Crystal	Symmetry	System	Theory	Remark	Result	measured
NbSiC2	P63mc	-	RPBE	doubtful: it includes the strain energy of another functional's geometry	ΔEf 0.1 eV atom⁻¹	-
orthorhombic tridymite (silica)	#20	(100)-plane biaxial strain: +2%	DFT (PBE)	-	electron band mass 0.56 m0	SiO2 (amorphous): electron mass = 0.5 m_e (film, tunnelling effective mass, thermally grown thin oxide, Fowler-Nordheim tunnelling)
BiNbC2	P63mc	-	PET-OMAD-S+D3(BJ) (machine-learned potential)	-	average volume per atom 17 Å³ per atom	-
ordered In0.8Al0.2P0.2As0.8	#8	-	DFT (PBEsol)	-	average volume per atom 26 Å³ per atom	-
Cd3ZnSe2Te2	P3m1	-	DFT (PBE)	-	average volume per atom 31 Å³ per atom	-
ordered PtSi0.5Ge0.5	#26	ε_[100] = +1.5%, uniaxial	TPSS	-	electronic DOS in a window of about ±0.2 eV centered on the Fermi energy 0.243 states/eV per atom	-
HgZn7S6Se2	Cm	-	DFT (PBE)	-	average volume per atom 22 Å³ per atom	-
GaAl2B3As6	P3m1	-	DFT (r2SCAN)	-	average volume per atom 18 Å³ per atom	-